First-principles data

optB88-vdW//rev-vdW-DF2 run on bond scission in SiI2OH* yielding SiIOH* + I* on hexagonal MoSi2(10-11) terminated by Si atoms (remark: not checked against measurements; the surface itself rearranges) finished: reaction energy (each species adsorbed separately) = -0.57 eV
PBEsol run on α-cristobalite SiO2(101) slab bearing 4.9 single silanols (≡Si-OH) per square nanometer of surface, band of the Mo-Cl stretch of Cl bonded to Mo (one mode per cell) at the reacting site after the step O-MoCl4* + BEt3 → O-MoEtCl3* + BEt2Cl (earlier: MoCl5 binds at O-H and loses Cl as HCl), 1.6 nm² cell (remark: not checked against measurements; the product may have lower forms; less sure, as it couples to atoms that were held) finished: infrared intensity (per cell, field normal to the surface) = 0.9 km/mol
r2SCAN ΔSCF on r2SCAN+rVV10 geometries run on bare β-Ga2O3 (010) surface, C atom (bonded to O and 2 C, and to O of the surface) of intact adsorbed hexafluoroacetylacetone (enol), coverage 0.73 per nm² (remark: its lab check passed, but had no case like this; the surface is metastable, as it has a lower form; at best metastable, as a reacted form is lower; a bond of the surface opens) finished: core-level C 1s binding energy (from the vacuum level of the adsorbate-free surface, calibrated to one measured line) = 294.55 eV
LC-ωPBE-D3(BJ)/SMD//B3LYP-D4 run on aqueous reaction H3PO4 + Sc(OH)2(OScCl2(H2O))(H2O) → ScCl2(OP(O)(OH)2)(H2O) + Sc(OH)3(H2O), undissociated molecules at 1 mol/L in pure water, no explicit solvent (remark: checked against only a few measurements) finished: Gibbs energy of reaction at 25 °C = 8.7 kJ/mol
rev-vdW-DF2 run on the reaction SiI4* → SiI3* + I* on Si-terminated Mo5Si3(110) (remark: this method missed its lab check; the barrier may be too low, as DFT didn't follow the whole path; it probably has a faster way to split) finished: activation barrier from the adsorbed reactant = 0.27 eV, energy of the transition state relative to the gas-phase reactant = -2.45 eV
rev-vdW-DF2 run on Mo(110) with no preadsorbed species, band of the symmetric Mo-B stretch of B bonded to four Mo (one mode per cell) at the reacting site after the step BH3 → BH2* + H*, 1.1 nm² cell (remark: the product may have lower forms) finished: mean length of the stretching bonds = 2.353 Å
r2SCAN+rVV10 run on zinc-blende ZnS(110) with 1 ML of H2S (one per surface Zn), one-third dissociated into SH and H, band of the S-H stretch of hydrogen-bonded SH2 bonded to Zn (the lower in wavenumber of 2 such; one mode per cell) at the reacting site before the step S-H* + MoO2Cl2 → S-MoO2Cl* + HCl, 1.2 nm² cell (remark: rough for a hydrogen-bonded group) finished: anharmonic wavenumber (Morse estimate) = 1983 cm-1
r2SCAN on HSE06 geometries run on alpha-quartz germanium oxide, titanium on the germanium site (TiGe), charge +1, spin 1/2, about C1 symmetry, nucleus: Ti with 4 O at 1.76 to 1.99 Å, part of the defect, 1.99 Å from the atom with the most spin (remark: transition-metal guests' couplings missed their lab check; a lower, rearranged state exists; the orbital term is left out, and may be large; in a test radical the isotropic part was over 25% off the all-electron value) finished: axial ⁴⁷Ti hyperfine coupling b (A∥ = a + 2b) = -0.29 MHz